DFT results

Calculations on the transition state of the gas-phase ligand exchange Ni(tmeda)Cl2 + SiH2I2 → Ni(tmeda)ClI + SiH2ClI (triplet path; tmeda: tetramethylethylenediamine) with ωB97X-D3(BJ) yield an unsigned imaginary frequency ν_i of 96 1/cm, a Hirshfeld charge of the first reactant fragment of 0.18 e and a total spin population on the atoms of the first reactant of 1.93.
Calculations on the transition state of the gas-phase protolysis Ru(CH2CHCH2)2(cod) + HCOOH → Ru(CH2CHCH2)(HCOO)(cod) + CH3CHCH2 (singlet path; cod: 1,5-cyclooctadiene) with ωB97X-D3(BJ) yield an unsigned imaginary frequency ν_i of 1275 1/cm, a r(Ru–H) for the extra bond linking the two reactants of 2.02 angstrom, a Mayer bond order of the extra ruthenium–hydrogen bond connecting the two reactant fragments of 0.20 and a Hirshfeld charge of the first reactant fragment of 0.11 e.
Calculations on the transition state of the gas-phase protolysis Ru(EtCp)(dmpd) + HI → Ru(dmpd)I + EtCpH (singlet path; EtCpH: 1-ethylcyclopentadiene, dmpd: 2,4-dimethylpentadienyl) with ωB97X-D3(BJ) (remark: a structure keeps a stray imaginary mode) yield an unsigned imaginary frequency ν_i of 193 1/cm and a Hirshfeld charge of the first reactant fragment of -0.04 e.
Calculations on the transition state for the gas-phase protolysis reaction Al(C2H5)I2 + HI → AlI3 + C2H6 (on the singlet potential energy surface) with ωB97X-D3(BJ) yield an unsigned imaginary frequency ν_i of 732 1/cm, a r(Al–H) for the extra bond linking the two reactants of 1.91 angstrom, a Mayer bond order of the extra aluminum–hydrogen bond connecting the two reactant fragments of 0.14 and a Hirshfeld charge of the first reactant fragment of -0.11 e.
Calculations on the transition state of the gas-phase oxidative addition Mo(C6H6)(CO)2 + CH4 → MoH(C6H6)(CH3)(CO)2 (singlet path) with ωB97X-D3(BJ) yield an unsigned imaginary frequency ν_i of 838 1/cm, a r(C–H) for the extra bond linking the two reactants of 1.96 angstrom, a Mayer bond order of the extra carbon–hydrogen bond connecting the two reactant fragments of 0.13 and a Hirshfeld charge of the first reactant fragment of 0.13 e.
Calculations on the transition state of the gas-phase protolysis MnCp2 + PH3 → Mn(PH2)Cp + CpH (sextet path) with ωB97X-D3(BJ) yield an unsigned imaginary frequency ν_i of 1241 1/cm, a Hirshfeld charge of the first reactant fragment of 0.02 e and a total spin population on the atoms of the first reactant of 4.89.